First-principles data

Task: estimate the transition-state theory on optB88-vdW//r2SCAN+rVV10 (no better than guessing on published processes) result for the initial uptake of HfCl4 after the inhibitor 2,2,6,6-tetramethyl-3,5-heptanedione (enol) (100 Pa; a layer with a one-molecule gap in each cell wherever it stays) on clean W(110) vs. a-Si3N4 bearing 4.3 NH2/nm² and 4.3 NH/nm² (precursor at 10 Pa) (remark: r2SCAN+rVV10 missed its lab check on sticking probabilities; first steps on ideal surfaces, not a film's selectivity; one patch of a glass that a learned potential made; the slab has a lower form; this approach missed its lab check on selectivity; uptake on Si3N4 may be too high; uptake on W(110) may be too high).
Answer: log10 of the uptake rate on W(110) over that on Si3N4 (150 °C) 0.0, log10 of the uptake rate on W(110) over that on Si3N4 (250 °C) 0.0 and log10 of the uptake rate on W(110) over that on Si3N4 (350 °C) 0.0

Q: What does RPBE on r2SCAN geometries give for Mg on Ti's site in amorphous TiN (mean over sites) (remark: not checked against measurements; a learned potential made the glass; sites were chosen for an easy hop of the host's atom)?
A: The binding energy to a neighbouring Ti vacancy (positive if they attract) is 0.09 eV, the barrier to hop into a neighbouring Ti vacancy is 0.45 eV and the activation energy of the vacancy hop relative to Ti's own (barrier difference less binding) is -0.80 eV.

Q: What does DFT (PBEsol) give for the band of the scissor of SiH2 bonded to I and O (one mode per cell) at the reacting site before the step O-SiH2I* + H2O → O-SiH2(OH)* + HI (earlier: SiH2I2 binds at O-H and loses I as HI) on α-cristobalite SiO2(101) with 4.9 single silanols per nm² (1.6 nm² cell) (remark: not checked against measurements)?
A: The infrared intensity (per cell, field normal to the surface) is 1.5 km/mol.

Task: estimate the hybrid DFT (HSE06) result for a Si atom (bonded to 1 H at 1.47 Å and 3 O at 1.61 to 1.64 Å; 3.6 Å into the amorphous SiO2 from the interface) in a stack of SiO2 on Si0.5Ge0.5(001) strained to Si (remark: one small model of the interface; the alloy is an ordered stand-in).
Answer: intrinsic-atomic-orbital (IAO) charge of Si (ground state) 1.59 e

Q: What does PBEsol on HSE06 geometries give for the F_i–F_O pair in GaInO4Zn [P2/m, #10] (Ga and Zn ordered in rows, charge +2, spin 1, on the O site with 2 Ga and 2 Zn at a mean 1.99 Å, about C1 symmetry, nucleus: F with 1 Ga at 1.89 Å and 2 Zn at 2.00 to 2.03 Å, part of the defect, 4.51 Å from the atom with the most spin) (remark: the defect's images may have set the spin's place)?
A: The net spin on the atom (in its Voronoi cell) is 0.021 electrons.

Task: estimate the DFT (PBEsol) result for a C_Hf center in monoclinic HfO2 (neutral, C relaxed off the site, like an interstitial beside a vacancy).
Answer: distance from C to Hf (the nearest Hf among the neighbors of C and of its starting site) 2.56 Å, stretching force constant between C and Hf (the nearest Hf among the neighbors of C and of its starting site) 7.9 eV/Å², distance from C to O (the 5th nearest O among the neighbors of C and of its starting site) 3.09 Å, stretching force constant between C and O (the 5th nearest O among the neighbors of C and of its starting site) -0.9 eV/Å², distance from C to O (the 6th nearest O among the neighbors of C and of its starting site) 3.23 Å and stretching force constant between C and O (the 6th nearest O among the neighbors of C and of its starting site) -0.9 eV/Å²

Task: estimate the r2SCAN+rVV10//rev-vdW-DF2 result for CH3C(CH2)(CH3)N* → CH3C(CH3)N* + CH2* on Mo(111) (remark: the same calculation in rev-vdW-DF2 missed its lab check).
Answer: activation barrier from the adsorbed reactant 0.75 eV

Q: What does r2SCAN+rVV10//rev-vdW-DF2 give for an adlayer of atomic Br on Si-terminated C49-TiSi2(021) (axes a < c < b) (1.36 nm² cell) (remark: not checked against measurements; the surface itself rearranges; may be far too high, as forms that rebuild the surface were set aside)?
A: The mean formation energy per adsorbate (10.3 per nm², against Br2(g)) is -1.62 eV.

Task: estimate the unimolecular rate theory on r2SCAN-D4//PBE0-D3(BJ) result for gaseous Al(EtCp)Cl2 (10 Pa in 100 Pa of N2) (remark: the same calculation in ωB97M-V missed its lab check on main-group rates).
Answer: log10 of an upper bound on the total one-step unimolecular decomposition rate in s⁻¹ (100 °C) -11.0, log10 of an upper bound on the total one-step unimolecular decomposition rate in s⁻¹ (200 °C) -5.8, log10 of an upper bound on the total one-step unimolecular decomposition rate in s⁻¹ (300 °C) -2.5, log10 of an upper bound on the total one-step unimolecular decomposition rate in s⁻¹ (400 °C) -0.1 and temperature at which an upper bound on the total one-step unimolecular decomposition rate reaches 0.01 s⁻¹ 320 °C

Task: estimate the B2GP-PLYP-D3(BJ)//ωB97X-D3(BJ) result for the gas-phase electron-impact dissociative ionization e + TiCl(NH2)2 → Ti(NH2)2⁺ + Cl + 2e (remark: not checked against measurements).
Answer: thermochemical threshold energy at 0 K 11.40 eV

Q: What does PBE0-D3(BJ)//ωB97X-D3(BJ) give for gaseous InMe2(OiPr) (name: isopropoxodimethylindium) (remark: not checked against measurements)?
A: The vertical ionization energy is 8.72 eV, the adiabatic ionization energy is 7.92 eV, the adiabatic electron affinity is 0.55 eV and the anion vertical detachment energy is 1.39 eV.

Q: What does r2SCAN ΔSCF give for an O atom (of a hydroxyl; neighbours Ga at 1.92 Å (which has 5 O), Ga at 1.99 Å (6 O); H at 0.972 Å; 0.97 Å from the defect) at interstitial H (charge -1; as a hydroxyl; nearest metals Ga at 2.3 Å, Ga at 2.5 Å, Ga at 2.6 Å, Ga at 2.9 Å and Ga at 3.2 Å) in Ga2O3 (amorphous) (remark: a learned potential made the glass; metals trap two of the electrons, and in HSE06 such forms are almost never as stable as charge +1; includes a lasting rearrangement of the glass; without the cell's charged background, about 0.2 eV higher per unit of positive charge)?
A: The core-level O 1s binding-energy shift (relative to its element's mean in the defect-free film) is 0.99 eV.

Q: What does rev-vdW-DF2 give for pseudomorphic Rh on Al(111) (remark: the same calculation in r2SCAN+rVV10 missed its lab check on wetting)?
A: The energy per atom to add monolayer 1 from the unstrained bulk metal (negative if it wets) is -0.43 eV, the energy per atom to add monolayer 2 from the unstrained bulk metal is 0.61 eV, the energy per atom to add monolayer 3 from the unstrained bulk metal is 0.06 eV, the change in surface energy from the first monolayer, against the bulk metal is -0.98 J/m², the binding energy per atom of the first monolayer against free atoms (positive if bound) is 6.55 eV and the energy per atom to bury the first monolayer under the substrate's top layer is -0.96 eV.

Q: What does LAK ΔSCF on r2SCAN geometries give for an In atom (with a share of the trapped electrons; neighbours O at 2.09, 2.12 and 2.28 Å; nearest metal Zn at 2.53 Å; 2.9 Å from the defect) at interstitial H (charge -1; as a hydroxyl; nearest metals Zn at 2.6 Å, Zn at 2.6 Å, Ga at 2.6 Å, Ga at 2.6 Å and In at 2.9 Å) in a-In–Ga–Zn–O with cation ratio In:Ga:Zn = 1:1:2 (remark: not checked against measurements; a learned potential made the glass; metals trap two of the electrons, and in HSE06 such forms are almost never as stable as charge +1; includes a lasting rearrangement of the glass; without the cell's charged background, about 0.2 eV higher per unit of positive charge)?
A: The core-level In 3d binding-energy shift (relative to its element's mean in the defect-free film) is -0.28 eV.

Q: What does r2SCAN on r2SCAN+rVV10 geometries give for an O atom (bonded to C and Si; one of 3 alike) of gaseous (3-aminopropyl)triethoxysilane (APTES) (isolated molecule)?
A: The Bader charge of O (ground state) is -1.38 e, the Bader charge of O (with the core hole, counting its charge) is -0.78 e and the range of the initial-state O 1s shifts over the like atoms (highest less lowest) is 0.12 eV.

Q: What does ωB97M-V//ωB97X-D3(BJ) give for gaseous PtCl3⁺ (cation of: platinum trichloride)?
A: The ground-state spin multiplicity is 1.

Q: What does ωB97M-V//r2SCAN+rVV10 give for the reaction N-H* + SiH2(NEt2)2 → N-SiH2(NEt2)* + HNEt2 (SiH2(NEt2)2 = bis(diethylamino)silane) on a-Si3N4 with an areal density of 4.3 per nm² for NH2 and 4.3 per nm² for NH (2.33 nm² cell) (remark: r2SCAN+rVV10 missed its lab check on barriers; its edge-sharing tetrahedra may be unusually reactive; one patch of a glass that a learned potential made; the slab has a lower form)?
A: The activation barrier (from the adsorbed state) is 1.55 eV and the transition-state energy (relative to the separated reactants) is 0.53 eV.

Task: estimate the a collision-limit estimate on CCSD(T)//PBE0-D3(BJ) result for the gas-phase reaction SeCl(hmds) → SeCl + hmds (hmds: bis(trimethylsilyl)amido) (remark: not checked against measurements).
Answer: log10 of an upper bound on the high-pressure rate constant in s⁻¹ (200 °C) -11.7, log10 of an upper bound on the high-pressure rate constant in s⁻¹ (300 °C) -6.3 and log10 of an upper bound on the high-pressure rate constant in s⁻¹ (400 °C) -2.5

Task: estimate the ωB97M-V//ωB97X-D3(BJ) result for e + ZnCl2(pyridine) → ZnCl(pyridine) + Cl⁻ (dissociative attachment, gas phase) (py: pyridine) (remark: not checked against measurements).
Answer: thermochemical threshold energy at 0 K 1.20 eV

Task: estimate the DFT (PBEsol) result for TiO2 with a rutile-type crystal structure ((110) film strained 25% of the way to the lattice of WO2, space group Imma, the ideal rutile cell's axes a ≤ b, single domain at 0 K and fixed strain) (remark: the same calculation in r2SCAN+rVV10 missed its lab check; undoped rutile TiO2 comes out much too soft).
Answer: mean static permittivity 207, static permittivity normal to the film 170, static permittivity along a 152, static permittivity along b 152 and static permittivity along c 318

Task: estimate the ωB97M-V/SMD//B3LYP-D4 result for the aqueous cleavage of the P-O bond of PO(OH)2-OPO(OH)2 (a cluster model of phosphosilicate glass) by F⁻ (3 further explicit waters, etchant at 1 mol/L, associative path) (remark: this method missed its lab check).
Answer: Gibbs energy of the reactant complex relative to the separated reactants (25 °C) -46.0 kJ/mol, Gibbs energy of the first transition state relative to the separated reactants (P-F forms and H transfer, 25 °C) 31.1 kJ/mol, Gibbs energy of the intermediate relative to the separated reactants (adduct, 25 °C) 3.3 kJ/mol, Gibbs energy of the second transition state relative to the separated reactants (P-O breaks and 2 H transfers, 25 °C) 7.1 kJ/mol and Gibbs energy of the product complex relative to the separated reactants (25 °C) -79.9 kJ/mol

Task: estimate the r2SCAN + SOC + Boltzmann transport with a constant mean free path result for Rh3Si2Y [P6/mmm, #191] (r2SCAN structure) (remark: the same calculation in r2SCAN missed its lab check; so anisotropic that a polycrystal's value can lie far from the mean).
Answer: apparent carrier density from the size of the mean Hall coefficient at 295 K 1.71 ×10²² cm⁻³ and Hall mobility at 295 K per nm of mean free path 2.17 cm²/(V s)

Task: estimate the ωB97M-V//PBE0-D3(BJ) result for the gas-phase reaction SbF3 + NH3 → SbF2(NH2) + HF (remark: not checked against measurements; the saddle lies below the separated products; the barrier from the reactants' complex may be much higher).
Answer: activation enthalpy at 298 K (one step, from separated reactants) 31.6 kJ/mol, Gibbs energy of activation at 298 K and 1 bar (one step, from separated reactants) 74 kJ/mol, Gibbs energy of activation at 500 K and 1 bar (one step, from separated reactants) 103 kJ/mol and Gibbs energy of activation at 700 K and 1 bar (one step, from separated reactants) 132 kJ/mol

Task: estimate the r2SCAN ΔSCF on r2SCAN+rVV10 geometries result for an N atom (bonded to 2 C and Hf, and to Ir of the surface; one of 3 alike) of intact adsorbed HfCp(NMe2)3 on clean Ir(111) (coverage 0.98 per nm²) (remark: its lab check passed, but had no case like this).
Answer: core-level N 1s binding energy (from the Fermi level, calibrated to one measured line) 398.87 eV

Task: estimate the PBEsol (partly with r2SCAN force constants) + T-matrix and Boltzmann transport result for an As_i center in wurtzite AlN (charge -1, no free-carrier scattering, 1e20 defects/cm³, averaged over directions) (remark: the same calculation in r2SCAN missed its lab check on dopants that give free carriers; the defect's scattering is probably a little low; rough, as an atom is too loosely held to be harmonic).
Answer: lattice thermal conductivity at 300 K (free paths limited by boundaries to 20 nm) 22.6 W/(m K), lattice thermal conductivity at 300 K (free paths limited by boundaries to 100 nm) 38.7 W/(m K) and lattice thermal conductivity at 300 K (free paths limited by boundaries to 1000 nm) 50.1 W/(m K)

Q: What does hybrid DFT (HSE06) give for In-deficient site (V_In) with 3 H added, close to the a-Al2O3/a-In3GaZn2O8 interface (2.3 Å into the amorphous In3GaZn2O8 from interface 1) (remark: one site in one model)?
A: The net spin moment (charge state +4) is 0.00 μB.

Q: What does DFT (PBEsol) give for the Σ7 (321)[-111] symmetric tilt grain boundary in bcc W (pulled along its normal at 0 K with the lateral lattice held, 60-site bicrystal 5.5 Å across at its narrowest with boundaries 13 Å apart, 520 eV cutoff) (remark: not checked against measurements; usually a few % past an instability)?
A: The ideal tensile strength (the highest normal stress) is 33.1 GPa.

Q: What does hybrid DFT (HSE06) give for Co migration by the interstitial mechanism in BN [F-43m] (path: the lowest for long-range travel, charge 0) (remark: not checked against measurements)?
A: The migration barrier is 0.80 eV.

Task: estimate the rev-vdW-DF2//r2SCAN+rVV10 result for the reaction Hf(NMe2)4 → Hf(NMe2)3* + NMe2* (Hf(NMe2)4 = tetrakis(dimethylamido)hafnium) at a full inhibitor layer of acetic acid (bound by AcOH → C2H3O2* + ½ H2; 7.6 per nm²) on clean Ru(0001) (1.57 nm² cell) (remark: not checked against measurements; from a constrained structure, not a true saddle; the inhibitors move aside, over an unknown barrier).
Answer: transition-state energy (relative to the separated reactants) 5.00 eV, activation barrier (from the adsorbed state) 5.49 eV and shift of the transition-state energy by the inhibitor (inhibited less uninhibited surface, each at its best site) 7.56 eV

Task: estimate the DFT (PBEsol) result for a perovskite cell of 4 SrTiO3 units with 1 of its titanium atoms replaced by zirconium ((001) film at -1% biaxial strain, space group P1, pseudocubic axes a ≤ b) (remark: not checked against measurements; for one orientation of the dopants; its symmetry isn't settled).
Answer: lattice constant a 3.908 Å, lattice constant b 3.908 Å, lattice constant c 4.007 Å, volume per formula unit 61.18 Å³, mean bond angle at the anions that join octahedra 167.1 degrees and largest deviation of a cell angle from 90° 0.1 degrees

Task: estimate the DFT (PBEsol) result for Sr-substituted polar orthorhombic HfO2 with Sr on 3.12% of cation sites and 1.56% of the O sites vacant to compensate it ((111) film at +2% biaxial strain, one quasi-random Hf31SrO63 cell, single domain, axis 1 the long one and 3 along the polarization as counted from fluorite) (remark: not checked against measurements).
Answer: piezoelectric constant e33 -1.30 C/m², piezoelectric constant e31 -2.23 C/m², piezoelectric constant e32 -1.64 C/m², piezoelectric constant e15 -0.45 C/m² and piezoelectric constant e24 0.56 C/m²

Task: estimate the r2SCAN+rVV10//rev-vdW-DF2 result for the bond-breaking step that turns adsorbed AlHF2 into adsorbed AlHF plus fluorine adatom on Al/Co-terminated CoAl(110) (remark: the same calculation in rev-vdW-DF2 missed its lab check; the slab's lower magnetic state isn't used).
Answer: activation barrier from the adsorbed reactant 0.63 eV and energy of the transition state relative to the gas-phase reactant -2.42 eV